Within r2SCAN+D3(BJ), zirconium trisulfide [P2$_1$/m] (biaxial ε$_∥$ = -1.2%, (001) plane) is found to have a longest distance from Zr to its first shell of neighbours of 2.696 Å and a strain normal to the (001) plane of 0.681 %. Zr$_5$Mo [C2/m] (biaxial ε$_∥$ = +2.4%, (001) plane) was studied in r2SCAN meta-GGA, where its longest distance from Zr to its first shell of neighbours equals 3.615 Å and its strain normal to the (001) plane equals -2.276 %.